Computed values

Q: What does DD-PBE0 on HSE06 geometries give for W on Ti's site in rutile TiO2 in P42/mnm (charge +1, spin 1/2, about D2h symmetry)?
A: The net spin on all the O atoms is 0.15 electrons, the net spin on all the Ti atoms is 0.28 electrons and the net spin on all the W atoms is 0.57 electrons.

Q: What does r²SCAN on HSE06 geometries give for a vacancy of Y in cubic Y2O3 in Ia-3 (charge +2, spin 3/2, on the Y site with 6 O at a mean 2.28 Å, about C2 symmetry) (remark: the state is in doubt; the ground state is unsure)?
A: The net spin on all the O atoms is 3.05 electrons and the net spin on all the Y atoms is -0.05 electrons.

Task: estimate the DD-PBE0 on HSE06 geometries result for the P_Si–P_Si complex in quartz (SiO2) in P3221, No. 154 (charge state +1, total spin 1/2, approximate point group C1) (remark: this charge is never the stable one).
Answer: net spin on all the O atoms 0.43 electrons, net spin on all the P atoms 0.56 electrons and net spin on all the Si atoms 0.01 electrons

Q: What does DD-PBE0 on HSE06 geometries give for Sn on Zr's site in monoclinic ZrO2 in P21/c (charge +1, spin 1/2, about C1 symmetry)?
A: The net spin on all the O atoms is 1.04 electrons, the net spin on all the Sn atoms is -0.01 electrons and the net spin on all the Zr atoms is -0.04 electrons.

Task: estimate the PBEsol on HSE06 geometries result for the Si_Zn–V_Zn complex in wurtzite ZnO (q = +2, S = 1, approx. Cs point group).
Answer: net spin on all the O atoms 1.72 electrons, net spin on all the Si atoms 0.00 electrons and net spin on all the Zn atoms 0.28 electrons

Q: What does r²SCAN on HSE06 geometries give for the V_Si–O_i complex in diamond cubic Si (-1 charge state, S = 1/2, near-C2v symmetry)?
A: The net spin on all the O atoms is 0.03 electrons and the net spin on all the Si atoms is 0.97 electrons.

Q: What does DD-PBE0 on HSE06 geometries give for a vacancy of O next to a vacancy of Sr in tetragonal SrTiO3 in I4/mcm (charge +1, spin 1/2, on the O site with 4 Sr and 2 Ti at a mean 2.49 Å, about C1 symmetry) (remark: this charge is never the stable one; some of the distortion may be the host's own)?
A: The net spin on all the O atoms is 1.06 electrons, the net spin on all the Sr atoms is -0.01 electrons and the net spin on all the Ti atoms is -0.06 electrons.

Task: estimate the r²SCAN on HSE06 geometries result for V_O in tetragonal rutile SnO2 (+1 charge state, S = 1/2, near-C2v symmetry).
Answer: net spin on all the O atoms 0.50 electrons and net spin on all the Sn atoms 0.50 electrons